First-principles data

the gas-phase reaction In(nPr)3 → InH(nPr)2 + propene
functional: ωB97M(2)//PBE0-D3(BJ)
remark: not checked against measurements
ΔH‡ (298 K), one step: 142.1 kJ/mol

amorphous In-Ga-O with In:Ga = 1:5, In atom (with a share of the trapped electrons; neighbours O at 2.17, 2.18, 2.24, 2.34 and 2.48 Å; nearest metal In at 2.77 Å; 2.74 Å from the defect) at interstitial H (charge -1; as a hydroxyl; nearest metals Ga at 2.4 Å, Ga at 2.7 Å, In at 2.7 Å, Ga at 2.9 Å and Ga at 3.6 Å)
functional: DFT-r2SCAN
remark: a learned potential made the glass; metals trap two of the electrons, and in HSE06 such forms are almost never as stable as charge +1; includes a lasting rearrangement of the glass
change in atomic-sphere s occupancy Δns (same atom, with the defect minus without): 0.11

Si(100)-(2×1) with H-Si-Si-H surface dimers (one H per dimer atom), SiCl4 adsorbed, lateral cell area: 1.18 nm²
functional: r2SCAN+rVV10
remark: not checked against measurements
adsorption energy for molecular (undissociated) adsorption, negative if favorable: -0.30 eV

SiH transfer from adsorbed cyclo[C(CH2CH3)(SiH)CHCHCHCH] to the Si-terminated IrSi(011) surface (axes b < a < c) to leave adsorbed EtCp
functional: harmonic transition-state theory on RPBE//rev-vdW-DF2
remark: no saddle, as the path falls straight to the products
log10 of the forward rate coefficient in s⁻¹ at 200 °C: 8.8
log10 of the forward rate coefficient in s⁻¹ at 300 °C: 9.5
log10 of the forward rate coefficient in s⁻¹ at 400 °C: 10.0
log10 of the reverse rate constant in s⁻¹ at 300 °C, per site at unit coverages: 7.6

HfO2 in Pca21, vacancy of O next to interstitial H, in its lowest form at each charge
functional: DD-r2SCAN
remark: not checked against measurements
relaxation volume for q = -3, EF at the VBM: 7.4 Å3
ΔV_rel (q = -3, EF = EC): 2.0 Å3
formation energy shift per percent of tensile biaxial (001) strain, q = -3, at EF = EV: -38 meV/%
formation energy change per unit tensile strain under [100] uniaxial stress, q = -3, EF at the valence band maximum: 66 meV/%

gaseous GeH(vinyl), name: hydrido(vinyl)germanium
functional: ωB97X-D3(BJ)
ZPVE: 1.313 eV
lowest harmonic frequency: 133 1/cm
maximum harmonic vibrational wavenumber: 3207 1/cm

melt-quenched amorphous InGaZnO4 (quench rate 270 K/ps), O atom (bonded to 2 Ga and 2 Zn; 3.09 Å from the defect) at an O vacancy holding one H (charge +1; as H on metal; the missing O was bonded to 2 In, 1 Ga and 1 Zn; nearest metals In at 2.0 Å, Zn at 2.2 Å, In at 2.8 Å, Ga at 3.3 Å and Ga at 3.5 Å)
functional: DFT-r2SCAN
remark: such values missed their lab check; a learned potential made the glass; includes a lasting rearrangement of the glass
electric quadrupole coupling constant C_Q of the O-17 nucleus: 3.31 MHz
EFG asymmetry parameter η: 0.47

gaseous ZrOBr⁻, singlet, anion of: bromooxozirconium
functional: ωB97X-D3(BJ)
harmonic vibrational wavenumber (mode 1 of 3, in increasing order): 133 1/cm
harmonic vibrational wavenumber (mode 2 of 3, in increasing order): 242 1/cm
harmonic vibrational wavenumber (mode 3 of 3, in increasing order): 936 1/cm

amorphous SiO2 with 4.1 OH per nm², surface Si atom (bonded to H and 3 O; 1.2 Å below the adsorbate-free surface's top heavy atom) beside reacted AlHMe2 (split into C2H6Al (on O) and H (on Si)), coverage 0.69 per nm²
functional: r2SCAN on r2SCAN+rVV10 geometries
remark: one small patch, and a learned potential made the glass; the surface is metastable, as it has a lower form; other products may be lower
Bader atomic charge q(Si) in the electronic ground state: 3.10 e
Bader charge on core-ionised Si, counting the hole's positive charge: 3.04 e

*CH3C(CH3)NH → *CH3C(CH3)N + *H on the N/Ti-terminated TiN(100) facet
functional: RPBE//rev-vdW-DF2
remark: not checked against measurements
reaction energy with each species adsorbed separately: 0.49 eV

wurtzite GaN in P63mc, N on Ga's site, charge +2, Cs symmetry, local vibrational mode: the 2nd highest of 7
functional: RPBE at r2SCAN's lattice
harmonic frequency ω: 851 1/cm

3-atom Rh cluster on bare Si0.5Ge0.5(100), with buckled dimers (p(2×2)), lowest-energy structure found, surface reactions included
functional: DFT-PBEsol
remark: the same calculation in r2SCAN+rVV10 missed its lab check; may include a change of the surface itself; an atom lies within the surface; it reacts with the surface, and a lower structure may well be missing
formation energy per metal atom (reference: bulk metal): -0.35 eV
binding energy per atom relative to free atoms (positive = bound): 7.03 eV

Pd_1 on W(211)
functional: transition-state theory on RPBE with PBEsol's prefactor
remark: the same calculation in r2SCAN+rVV10 missed its lab check on barriers
site-to-site jump frequency per path along the second-easiest direction at 25 °C: 0.025 s⁻¹
site-to-site jump frequency per path along the second-easiest direction at 100 °C: 15 s⁻¹
site-to-site jump frequency per path along the second-easiest direction at 250 °C: 21000 s⁻¹
site-to-site jump frequency per path along the second-easiest direction at 400 °C: 1.1e+06 s⁻¹

amorphous 4:2:3 indium-gallium-zinc oxide, In atom (neighbours O at 2.12, 2.12, 2.15, 2.17 and 2.24 Å; nearest metal In at 2.98 Å; 2.57 Å from the defect) at an O vacancy (charge +1; the missing O was bonded to 3 In and 1 Zn; nearest metals Zn at 2.0 Å, In at 2.1 Å, In at 2.6 Å, In at 3.1 Å and Zn at 3.6 Å)
functional: DFT-r2SCAN
remark: a learned potential made the glass; it may ionize in a larger cell; this form is never the stable one in HSE06
s contribution to the local spin moment in the PAW sphere: 0.008 electrons
p-projected spin density integrated over the atomic PAW sphere: 0.003 electrons
d-projected spin population within the atomic PAW sphere: 0.001 electrons

Ge–O bond-breaking reaction in aqueous HF2⁻ etching of SiGe oxide, modeled by the GeF3-OSiH3 cluster, 3 added explicit waters, c(etchant) = 1 mol/L, along the associative path
functional: r2SCAN-D4/SMD//B3LYP-D4
remark: this method missed its lab check
G(reactant complex) − G(separated reactants) at 25 °C: 29.2 kJ/mol
Gibbs free energy of the first intermediate (adduct) relative to the separated reactants at 25 °C: -61.3 kJ/mol
Gibbs free energy of TS2 (Ge–F bond formation with H transfer) relative to the separated reactants at 25 °C: -50.9 kJ/mol
ΔG(separated reactants → adduct Int2) at 25 °C: -99.5 kJ/mol
G(INT3, adduct) − G(separated reactants) at 25 °C: -99.0 kJ/mol
Gibbs free energy change at 25 °C on going from the separated reactants to transition state 4 (breaking of the Ge-O bond): -49.8 kJ/mol

Si (Fd-3m) with Pb on 1.56% of the Si sites (7.7×10²⁰ cm⁻³), periodic array of neutral dopants, at the undoped r2SCAN lattice
functional: DFT-r2SCAN
⟨Δa/a⟩ expected on full cell relaxation: 0.382 %
fractional lattice constant change divided by dopant number density: 4.93 Å3